{"compound": "amorphous InGaZnO4", "system": "Zn atom (bonded to 3 O; to 4 O without the defect; 1.62 Å from the defect) at an O vacancy (charge 0; the missing O was bonded to 1 In, 1 Ga and 1 Zn; nearest metals Zn at 1.6 Å, Ga at 1.9 Å, In at 1.9 Å, Ga at 2.6 Å and Ga at 3.0 Å)", "method": "LAK on r²SCAN geometries", "remark": "such values missed their lab check; a learned potential made the glass", "quadrupole coupling C_Q of ⁶⁷Zn [MHz]": 14.7}